DFT results

PBE0-D3(BJ) gives the gas-phase reaction Al(CH3CH(CH2)CH3)3 → Al(CH3CH(CH2)CH3) + CH3CH(CH3)CH2CH2CH(CH3)CH3 (remark: not checked against measurements) a reaction enthalpy at 298 K of 141.1 kJ/mol and a reaction entropy at 298 K and 1 bar of 189 J/(mol K).
ωB97M(2)//PBE0-D3(BJ) predicts that the gas-phase reaction Si(NEt2)4 → SiH(NEt2)3 + EtN=CHMe (remark: not checked against measurements) has a reaction enthalpy at 298 K of 146.5 kJ/mol.
ωB97M(2)//PBE0-D3(BJ) predicts that the gas-phase reaction Ti(NHMe)4 → TiH(NHMe)3 + HN=CH2 (remark: not checked against measurements) has a reaction enthalpy at 298 K of 202.3 kJ/mol.
CCSD(T)//PBE0-D3(BJ) predicts that the gas-phase reaction CoF2 + SiH4 → CoHF + SiH3F (remark: not checked against measurements; the program warned about an electronic state) has a reaction enthalpy at 298 K of -36.2 kJ/mol.
CCSD(T)//PBE0-D3(BJ) gives the gas-phase reaction BiH2Me → BiH + CH4 (remark: not checked against measurements; spin-orbit coupling is treated only roughly) a reaction enthalpy at 298 K of -29.0 kJ/mol.
ωB97M(2)//PBE0-D3(BJ) gives the gas-phase reaction SiBr2 → SiBr + Br a reaction enthalpy at 298 K of 363.2 kJ/mol.
PW6B95-D3(BJ)//ωB97X-D3(BJ) predicts that the vapor-phase conversion of NbCl$_{5}$ to Nb(N(CH$_{3}$)$_{2}$)Cl$_{4}$ by protonolysis with HN(CH$_{3}$)$_{2}$ (byproduct HCl) (remark: the same calculation in ωB97M-V missed its lab check on transition metals' reaction enthalpies) has a reaction enthalpy at 298 K of -3.0 kJ/mol.
ωB97M-V//ωB97X-D3(BJ) gives the gas-phase reaction MoOCl4 + C6H5OH → MoO(OC6H5)Cl3 + HCl (second reactant: a molecular model of a phenolic hydroxyl; surface modeled: an oxidised carbon mask, or a resist) (remark: not checked against measurements) a reaction enthalpy at 298 K of -34.9 kJ/mol, a Gibbs energy of reaction at 100 °C and 1 bar of -22.8 kJ/mol, a Gibbs energy of reaction at 200 °C and 1 bar of -18.7 kJ/mol, a Gibbs energy of reaction at 300 °C and 1 bar of -14.5 kJ/mol and a Gibbs energy of reaction at 400 °C and 1 bar of -10.3 kJ/mol.
CCSD(T)//PBE0-D3(BJ) gives the gas-phase reaction AlH2(NMe2) → AlH + HNMe2 (remark: not checked against measurements) a reaction enthalpy at 298 K of 212.0 kJ/mol.
PW6B95-D3(BJ)//ωB97X-D3(BJ) predicts that the gas-phase protolysis Rh(C2H4)2(acac) + HCOOH → Rh(C2H4)2(HCOO) + Hacac (Hacac: acetylacetone (enol), acac: acetylacetonate) (remark: the same calculation in ωB97M-V missed its lab check on transition metals' reaction enthalpies) has a reaction enthalpy at 298 K of 44.1 kJ/mol.
CCSD(T)//ωB97X-D3(BJ) gives the gas-phase insertion ScBr3 + SiCl2 → Sc(SiBrCl2)Br2 (remark: the same calculation in ωB97M-V missed its lab check on transition metals' reaction enthalpies; the bond is only partly broken in the product) a reaction enthalpy at 298 K of -91.8 kJ/mol.
PW6B95-D3(BJ)//ωB97X-D3(BJ) predicts that the gas-phase metathesis of NbBr$_{5}$ with SiH$_{3}$N(CH$_{3}$)$_{2}$ to form Nb(N(CH$_{3}$)$_{2}$)Br$_{4}$ and SiH$_{3}$Br (remark: not checked against measurements) has a reaction enthalpy at 298 K of -41.0 kJ/mol.
r²SCAN-D4//ωB97X-D3(BJ) gives the gas-phase oxygen atom transfer reaction MoCl$_{4}$ + N$_{2}$O → MoOCl$_{4}$ + N$_{2}$ (remark: the same calculation in ωB97M-V missed its lab check on transition metals' reaction enthalpies) a reaction enthalpy at 298 K of -269.4 kJ/mol.
ωB97M-V//PBE0-D3(BJ) gives the gas-phase reaction Al(C2H5)2(EtCp) → Al(C2H5)(EtCp) + C2H5 (remark: not checked against measurements) a reaction enthalpy at 298 K of 310.7 kJ/mol.
r²SCAN-D4//PBE0-D3(BJ) predicts that the gas-phase reaction Sr(NMe2)2 → SrH(NMe2) + MeN=CH2 (remark: not checked against measurements) has a reaction enthalpy at 298 K of 168.5 kJ/mol.
r²SCAN-D4//ωB97X-D3(BJ) predicts that In(CH$_{3}$)$_{3}$ + Al(CH$_{3}$)$_{2}$Cl → In(CH$_{3}$)$_{2}$Cl + Al(CH$_{3}$)$_{3}$ (gas-phase ligand exchange) (remark: not checked against measurements) has a reaction enthalpy at 298 K of 7.1 kJ/mol.